Calculated properties

| Formula | Space group | System | Functional | Remark | Result |
|---|---|---|---|---|---|
| AlH(CH3)2(a) → AlH(CH3)(a) + CH3(a) on Al-terminated RuAl(100) with 11.2 adsorbed CO per nm² | - | 1.07 nm² cell | harmonic transition-state theory on optB88-vdW//rev-vdW-DF2 | the same calculation in rev-vdW-DF2 missed its lab check on clean surfaces' barriers; the layer rearranges into a higher form than its reference, and a lower one may exist; the barrier may be too low, as DFT didn't follow the whole path | log10 of the reaction probability per collision from the gas (300 °C, if the layer doesn't block it) -20.8 |
| HfZrO4 | Pc | Ti on Hf's site next to interstitial H, polar orthorhombic phase, Hf and Zr in alternate (001) planes, charge 0, spin 1/2, about C1 symmetry | DD-PBE0 on HSE06 geometries | - | net spin on all the H atoms 0.01 electrons; net spin on all the Hf atoms 0.00 electrons; net spin on all the O atoms 0.07 electrons; net spin on all the Ti atoms 0.90 electrons; net spin on all the Zr atoms 0.01 electrons |
| wurtzite gallium(III) nitride | P6_3mc, #186 | niobium dopant on a gallium site (Nb_{Ga}), charge +1, 1 unpaired electron, no free-carrier scattering, 1e20 defects/cm³, averaged over directions | PBEsol (partly with r²SCAN force constants) + T-matrix and Boltzmann transport | the same calculation in r2SCAN missed its lab check on dopants that give free carriers; the defect's scattering is probably a little low; leaves out scattering by the defect's spin or reorientation; from a small supercell, whose images affect the defect strongly; sensitive to a small gap between the defect's levels | lattice thermal conductivity at 300 K (with only the defect's force-constant change) 110 W/(m K) |
| freestanding ZrO2 membrane with (001) faces and 6 cation layers, derived from the monoclinic P21/c polymorph | - | 2×1 cell, bare, doped with 1 Ge for Zr per 54 Å² cell, dopants in the outermost cation layer | r²SCAN+rVV10 | not checked against measurements | solution energy (taking up rutile GeO2 and giving off monoclinic ZrO2) -0.471 eV per Ge; change on doping in the vacuum-level step (face near the dopants minus far face) -0.23 eV |
| α-quartz SiO2(10-10) with 7.6 vicinal silanols per nm² | - | band of the bend of OH bonded to Si (mixed with the Si-O stretch of OH bonded to Si; the higher in wavenumber of 2 such; one mode per cell) at the reacting site after the step O-H* + HfCl4 → O-HfCl3* + HCl, 1.3 nm² cell | PBEsol | such values missed their lab check in r2SCAN+rVV10; the product may have lower forms | harmonic wavenumber 1085 cm-1 |
| amorphous In-Ga-Zn oxide (In:Ga:Zn = 1:2:1) | - | O atom (bonded to 1 In and 2 Ga; 3.76 Å from the defect) at interstitial H (charge +1; as a hydroxyl; nearest metals Ga at 2.5 Å, In at 2.7 Å, In at 3.0 Å, Zn at 3.0 Å and Ga at 3.1 Å) | LAK on r²SCAN geometries | such values missed their lab check; a learned potential made the glass | quadrupole coupling C_Q of ¹⁷O 4.85 MHz |
| MoN | Pnma | Rh migration by the interstitial mechanism, axes b < c < a | RPBE on r²SCAN geometries | not checked against measurements; the perfect host can distort, which makes this less sure | migration barrier (along [010]) 1.78 eV; migration barrier (in all three dimensions) 2.08 eV; solution energy at the highest saddle (against bulk Rh) 8.71 eV |
| amorphous Ga-Zn-O with Ga:Zn = 5:1 | - | O atom (neighbours Ga at 1.83 Å (which has 4 O), Ga at 1.88 Å (4 O), Ga at 1.99 Å (6 O); 2.36 Å from the defect) at interstitial H (charge -1; as H on metal; nearest metals Zn at 1.6 Å, Ga at 1.7 Å, Ga at 3.0 Å, Ga at 3.1 Å and Ga at 3.6 Å) | LAK on r²SCAN geometries | such values missed their lab check; a learned potential made the glass; usually not the lowest form at this charge | quadrupole coupling C_Q of ¹⁷O 6.08 MHz; field-gradient asymmetry η 0.50 |